DFT results

When ordered Ga0.5Al0.5N [Pca21] is calculated with GGA-PBEsol, the atomic volume is 10.9 Å³/atom.
We ran PET-OMat-S (machine-learned potential) on LaN4Na2Re [C2] and found that its atomic volume is 17.9 Å³/atom.
We ran MACE-MPA-0+D3(BJ) (machine-learned potential) on ScAgP2Se6 [P-31c] and found that its atomic volume is 23.3 Å³/atom.
We ran r²SCAN on Hf3ZrIn3 [P63/m] and found that its atomic volume is 22.0 Å³/atom.